When an isolated slab with 6 metal-atom layers built from bulk P42/nmc ZrO₂ in the (101) orientation (indexed on a 3.6 × 3.6 × 5.2 Å cell, bare, doped with 1 Al for Zr and 1 interstitial H per 45 Å² cell, dopants in the second cation layer) is calculated with PBEsol on r2SCAN+rVV10 geometries (remark: not checked against measurements), the Al doping energy ΔE with uptake of corundum Al2O3 and H₂O and release of m-ZrO₂ is 0.708 eV per Al and the E_vac offset change vs. undoped film (dopant-side face − far face) is -0.24 eV. We ran r2SCAN on r2SCAN+rVV10 geometries on a free-standing (1̄11) slab of monoclinic (P21/c) HfO₂ with 6 cation layers (2×1 cell, bare, doped with 2 Al for Hf and 1 O vacancy per 87 Å² cell, dopants in the middle layers) (remark: not checked against measurements) and found that its E_sol (α-Al2O3 and m-HfO₂ references) is 1.599 eV per Al and its absolute change on doping in the vacuum-level difference between the two faces is 0.03 eV.